Calculations on Cu₃S₂Se (space group R3m) with DFT (PBEsol) yield a formation energy of -0.18 eV per atom.